Within r2SCAN+rVV10, Si₉C₉F (P3̄m1) is found to have an enthalpy of formation of -0.49 eV atom⁻¹.
Within r2SCAN+U, Nd2NiO4 (I4/mmm) (remark: 4f moments left out) is found to have a net magnetic moment μ of 0.00 μB/atom.